First-principles data

We ran r2SCAN on a (150)-oriented surface of orthorhombic MgNiIn4 (Cmcm, no. 63) (NSP calculation) and found that its γ_surf is 0.6 J/m^2.

When LuCuSi (P63/mmc) is calculated with r2SCAN, the computed bandgap energy is 0.0 eV.

When tetragonal Hg2SnSiP4 (I-42m, no. 121) is calculated with HSE06, the atomic volume is 23 Å3/atom.

We ran r²SCAN+rVV10 on cubic Y4Ge3 (I-43d, no. 220) and found that its incompressibility is 74 GPa.

When tetragonal Y2Zr3Si4 (P4_12_12, no. 92) is calculated with r²SCAN+rVV10, the elastic shear modulus is 78 GPa and the Young's modulus E is 192 GPa.

When a (11-22)-oriented surface of hexagonal Ti5Si3C (P6_3/mcm, no. 193) is calculated with r2SCAN, the E_vac − EF is 3.8 eV.

We ran r2SCAN on orthorhombic Sr8Y3Cu8GaNb4O32 (Imm2, no. 44) and found that its magnetic moment is 0.0 Bohr magnetons per atom.

When orthorhombic Ni5ZrO4(BO3)2 (Pnma, no. 62) is calculated with r²SCAN+U, the atomic volume is 10 Å3/atom.